Calculated properties

| Compound | Symmetry | Theory | Reflectivity (450 nm) [%] | Reflectivity (550 nm) [%] | Reflectivity (633 nm) [%] | Reflectivity (650 nm) [%] |
|---|---|---|---|---|---|---|
| La₂Mo₂Si₂C | #12 | r2SCAN | 47 | 49 | 49 | 49 |
| Hf₂CuAl | #38 | r2SCAN | 38 | 45 | 48 | 49 |
| CoNi2Pt | P4/mmm | r2SCAN | 67 | 68 | 67 | 66 |
| Ni₂RhPdSi₂ | #99 | r2SCAN | 50 | 51 | 53 | 53 |
| CaIr₂In₅ | #71 | r2SCAN | 50 | 57 | 56 | 55 |
| Li₄BaAg₂ | #136 | r2SCAN | 55 | 74 | 79 | 79 |
| ZrPd₅P | #123 | r2SCAN | 50 | 60 | 57 | 57 |
| Pd₃In₇ | #229 | r2SCAN | 70 | 68 | 68 | 68 |